{"compound": "V_C near the interface of SiO2 on the 4H polytype of SiC, (11-20) face", "system": "in 4H-SiC, d = 2.3 Å from interface 1, site CN = 4 (Si)", "method": "r2SCAN", "remark": "one site in one model; shallow levels aren't counted; the carrier is trapped on other atoms nearby; involves a charge that breaks a bond of the interface's own", "stable charge with the Fermi level at the VBM of 4H-SiC [e]": 1, "stable charge with the Fermi level at the CBM of 4H-SiC [e]": -1}